Computed values

compound  space group  theory  average distance from Rh to its 10 nearest neighbors [angstrom]  average distance from Co to its 10 nearest neighbors [angstrom]
CoRh3As4  Pm  r²SCAN  2.683  2.632